Calculated properties

- ZnCo2O3(O2) (C2/m): r²SCAN computed gap's slope with the logarithm of the volume -0.36 eV, gap's slope with pressure 3.1 meV per GPa, computed least direct gap's slope with the logarithm of the volume 0.26 eV
- AlGeO₃ (P3̄1m, No. 162): r²SCAN computed gap's slope with the logarithm of the volume -12.11 eV, gap's slope with pressure 85.0 meV per GPa, computed least direct gap's slope with the logarithm of the volume -12.11 eV
- tin tetraborate (SnB₄O₇) (Pmn2₁, No. 31): r²SCAN computed gap's slope with the logarithm of the volume -0.11 eV, gap's slope with pressure 0.8 meV per GPa, computed least direct gap's slope with the logarithm of the volume -1.31 eV
- ScAl2CON (R-3m): r²SCAN computed gap's slope with the logarithm of the volume -2.69 eV, gap's slope with pressure 14.1 meV per GPa, computed least direct gap's slope with the logarithm of the volume -4.05 eV